Computed values

## rearranged amorphous SiO2 with free OH groups after adsorption of 0.7 HF/nm², surface unit cell of 1.45 nm²
r²SCAN+rVV10 results
remark: a rebuilt layer, which a real surface needn't reach; one patch of a glass that a learned potential made
mean QTAIM (Bader) atomic charge in the starting surface, surface O subsequently bonded to 1 added H: -1.66 e
mean net atomic charge (Bader) after modification, surface O with 1 added H neighbors: -1.46 e
average initial length of the O–Si back bonds left unbroken by the modification, for surface O atoms that bond to 1 added H: 1.668 Å
mean d(O–Si) of intact back bonds, post-modification, surface O with 1 added H: 1.639 Å

## 1L MoS2, fluorine-for-sulfur substitution, 5.7 atoms/nm², surface unit cell of 1.40 nm²
r²SCAN+rVV10 results
remark: a rebuilt layer, which a real surface needn't reach
mean QTAIM (Bader) atomic charge in the starting surface, surface Mo subsequently bonded to 1 added F: 1.33 e
mean net atomic charge (Bader) after modification, surface Mo with 1 added F neighbors: 1.38 e
average initial length of the Mo–S back bonds left unbroken by the modification, for surface Mo atoms that bond to 1 added F: 2.403 Å
mean d(Mo–S) of intact back bonds, post-modification, surface Mo with 1 added F: 2.411 Å

## GaN(0001), with OH on three in four of the top Ga atoms and H2O on the rest, after adsorbing 1.0 HCl per nm², 1.05 nm² cell
r²SCAN+rVV10 results
remark: the polar slab has an unscreened field; the starting surface has a lower form
mean QTAIM (Bader) atomic charge in the starting surface, surface Ga subsequently bonded to 1 added Cl: 1.74 e
mean net atomic charge (Bader) after modification, surface Ga with 1 added Cl neighbors: 1.66 e
average initial length of the Ga–N back bonds left unbroken by the modification, for surface Ga atoms that bond to 1 added Cl: 1.945 Å
mean d(Ga–N) of intact back bonds, post-modification, surface Ga with 1 added Cl: 1.940 Å

## initially bare Cu(100), after adsorbing 1.0 N per nm², 1.01 nm² cell
r²SCAN+rVV10 results
mean QTAIM (Bader) atomic charge in the starting surface, surface Cu subsequently bonded to 1 added N: -0.01 e
mean net atomic charge (Bader) after modification, surface Cu with 1 added N neighbors: 0.22 e
mean Cu–Cu back-bond length before modification, for back bonds that stay intact, surface Cu bonded to 1 of the added N: 2.502 Å
mean Cu–Cu back-bond length after modification, intact back bonds of surface Cu bonded to 1 added N: 2.544 Å

## Br-covered Ag(100) at a coverage of 9.0 Br atoms/nm², starting from the clean surface, surface unit cell of 1.33 nm²
r²SCAN+rVV10 results
remark: a rebuilt layer, which a real surface needn't reach
mean QTAIM (Bader) atomic charge in the starting surface, surface Ag subsequently bonded to 2 added Br: -0.02 e
mean net atomic charge (Bader) after modification, surface Ag with 2 added Br neighbors: 0.22 e
mean Ag–Ag back-bond length before modification, for back bonds that stay intact, surface Ag bonded to 2 of the added Br: 2.871 Å
mean Ag–Ag back-bond length after modification, intact back bonds of surface Ag bonded to 2 added Br: 2.890 Å

## O adsorbed on clean RuAl(110), coverage 8.0 nm⁻², surface unit cell of 1.00 nm²
r²SCAN+rVV10 results
remark: a rebuilt layer, which a real surface needn't reach; r2SCAN+rVV10's magnetism here may be an artefact
mean QTAIM (Bader) atomic charge in the starting surface, surface Ru subsequently bonded to 1 added O: -1.83 e
mean net atomic charge (Bader) after modification, surface Ru with 1 added O neighbors: -0.31 e
average initial length of the Ru–Al back bonds left unbroken by the modification, for surface Ru atoms that bond to 1 added O: 2.577 Å
mean d(Ru–Al) of intact back bonds, post-modification, surface Ru with 1 added O: 2.740 Å

## Si(110):H with one H on every top-layer Si atom, after uptake of 2.4 HF per nm², surface unit cell of 1.25 nm²
r²SCAN+rVV10 results
remark: a rebuilt layer, which a real surface needn't reach
mean Bader charge of lifted surface Si bonded to 3 F from the added atoms, before modification: 0.67 e
⟨q_Bader⟩ after modification, lifted surface Si bonded to 3 added F: 2.13 e
avg. d(Si–Si) of intact backbonds before modification (lifted surface Si bound to 3 added F): 2.344 Å
average length of the intact Si–Si back bonds after surface modification, for a lifted surface Si bonded to 3 added F: 2.338 Å

## fluorinated HfO2(001) (monoclinic), 7.6 bridging F nm⁻², after adsorption of 7.6 HF nm⁻², surface unit cell of 1.05 nm²
r²SCAN+rVV10 results
remark: a rebuilt layer, which a real surface needn't reach; the starting surface has a lower form
mean QTAIM (Bader) atomic charge in the starting surface, surface O subsequently bonded to 2 added H: -1.22 e
mean net atomic charge (Bader) after modification, surface O with 2 added H neighbors: -1.23 e
average initial length of the O–Hf back bonds left unbroken by the modification, for surface O atoms that bond to 2 added H: 1.959 Å
mean d(O–Hf) of intact back bonds, post-modification, surface O with 2 added H: 2.303 Å

## AlN(10-10), with one F on each top Al and one H on each top N, after adsorbing 4.3 HF per nm², 0.93 nm² cell
r²SCAN+rVV10 results
remark: a rebuilt layer, which a real surface needn't reach
mean QTAIM (Bader) atomic charge in the starting surface, surface Al subsequently bonded to 1 added F: 2.51 e
mean net atomic charge (Bader) after modification, surface Al with 1 added F neighbors: 2.53 e
average initial length of the Al–N back bonds left unbroken by the modification, for surface Al atoms that bond to 1 added F: 1.882 Å
mean d(Al–N) of intact back bonds, post-modification, surface Al with 1 added F: 1.857 Å

## fluorinated bixbyite In2O3(111) with 3.4 μ-F per nm², after each of 1.7 O per nm² was exchanged for 2 F, surface unit cell of 1.78 nm²
r²SCAN+rVV10 results
mean QTAIM (Bader) atomic charge in the starting surface, surface In subsequently bonded to 1 added F: 1.95 e
mean net atomic charge (Bader) after modification, surface In with 1 added F neighbors: 1.98 e
mean bond length before surface modification of the In–F and In–O backbonds that stay unbroken (surface In that binds 1 of the added F atoms): 2.188 Å
post-modification mean length of intact back-bonds to F and O at surface In sites with 1 added F: 2.191 Å

## initially bare Ni(111), after adsorbing 14.4 S per nm², 0.62 nm² cell
r²SCAN+rVV10 results
remark: a rebuilt layer, which a real surface needn't reach
mean QTAIM (Bader) atomic charge in the starting surface, surface Ni subsequently bonded to 1 added S: 0.05 e
mean net atomic charge (Bader) after modification, surface Ni with 1 added S neighbors: 0.06 e
mean Ni–Ni back-bond length before modification, for back bonds that stay intact, surface Ni bonded to 1 of the added S: 2.450 Å
mean Ni–Ni back-bond length after modification, intact back bonds of surface Ni bonded to 1 added S: 2.469 Å

## initially bare a-Al2O3 after replacement of 9.9 O/nm² with F (2 F per O replaced), surface unit cell of 1.11 nm²
r²SCAN+rVV10 results
remark: a rebuilt layer, which a real surface needn't reach; one patch of a glass that a learned potential made; the slab may be too thin
mean QTAIM (Bader) atomic charge in the starting surface, surface Al subsequently bonded to 2 added F: 2.58 e
mean net atomic charge (Bader) after modification, surface Al with 2 added F neighbors: 2.61 e
average initial length of the Al–O back bonds left unbroken by the modification, for surface Al atoms that bond to 2 added F: 1.791 Å
mean d(Al–O) of intact back bonds, post-modification, surface Al with 2 added F: 1.827 Å